First-principles data

According to GGA-PBEsol, NiCu9 [No. 187] (+2% uniaxial strain along [11-20], other dimensions held) (remark: doubtful) has a strain energy per atom of 3.501 meV/atom.
According to GGA-PBEsol, 4H-zinc monoselenide (+3.6% biaxial strain in the (0001) plane, other dimensions held) has a strain energy per atom of 24.92 meV/atom and a mean in-plane stress (negative in compression) of 4.743 GPa.